Simulation summary

GGA-PBEsol predicts that RhAuZn2 [P4/mmm] has a ρ(300 K) for 8 nm × 8 nm wire of 23.4 μΩ-cm.

GGA-PBEsol gives antiperovskite La3InN [Pm-3m] a ρ(300 K) for 8 nm × 8 nm wire of 48.7 μΩ-cm.

GGA-PBEsol predicts that ThSi2 [P6/mmm] has a ρ(300 K) for 8 nm × 8 nm wire of 23.5 μΩ-cm.

GGA-PBEsol gives Ti2AlN MAX phase a ρ(300 K) for 8 nm × 8 nm wire of 30.4 μΩ-cm.

GGA-PBEsol gives CaRh2Si2 [I4/mmm] a ρ(300 K) for 8 nm × 8 nm wire of 21.9 μΩ-cm.

GGA-PBEsol gives La2IrI [R-3m] a ρ(300 K) for 8 nm × 8 nm wire of 58.3 μΩ-cm.

GGA-PBEsol predicts that LiAu3 [I4/mmm] has a ρ(300 K) for 8 nm × 8 nm wire of 14.0 μΩ-cm.

GGA-PBEsol predicts that LaMgNi3Cu [R3m] has a ρ(300 K) for 8 nm × 8 nm wire of 45.4 μΩ-cm.